According to r2SCAN+rVV10, TlAlSe$_{2}$ (I4/mcm, #140) has a m$_{h}$* along the heaviest direction of 3.76 m₀, an energy separation between the highest and second-highest valence bands at the VBM k-point of 0.68 eV, a minimum energy separation to the next conduction band for states near the CBM of 2.80 eV, a minimum VB1–VB2 splitting over states near the VBM of 0.45 eV and a heavier-carrier mean m* of 0.57 m₀.